Ge3 Hf2 Pd2 Si1 (Amm2, #38) by PET-OMat-S (machine-learned potential) → enthalpy of formation -0.42 eV atom⁻¹
Al1 Ga6 N2 P5 (Cm, #8) by DFT-LDA (remark: doubtful: it includes the strain energy of another functional's geometry) → enthalpy of formation -0.46 eV atom⁻¹
Cd2 V1 Zn1 (P4/mmm, #123) by r2SCAN meta-GGA → enthalpy of formation 0.22 eV atom⁻¹
ordered ZnS₀.₅Se₀.₅ (Pm, #6) by DFT (PBEsol) → enthalpy of formation -0.73 eV atom⁻¹
La3Tl (Pm-3m) by r2SCAN meta-GGA → enthalpy of formation -0.32 eV atom⁻¹
ordered CdS₀.₄Te₀.₆ (R-3m, #166) by PET-OMAD-S (machine-learned potential) → enthalpy of formation -0.33 eV atom⁻¹
Al4 Cu2 Ni1 Pt1 (Imma, #74) by MACE-MPA-0 (machine-learned potential) → enthalpy of formation -0.51 eV atom⁻¹
Ca3 Ga1 Zn2 (P-3m1, #164) by MACE-MPA-0 (machine-learned potential) → enthalpy of formation -0.33 eV atom⁻¹